DFT results

Formula, Space group, Theory, Splitting of the top two valence bands [eV]
BaAs2O6, C2/c, r2SCAN meta-GGA, 0.28